Computed values

With vdW-DF3-opt1, we obtain for Zn$_2$Sn$_2$PBiSb$_2$ (C2) (remark: doubtful: it includes the strain energy of another functional's geometry) an E$_{mix}$ (ref. Zn$_2$Sn$_2$PSb$_3$ and Zn$_2$Sn$_2$PBi$_3$, both C2) of -2.146 meV/atom.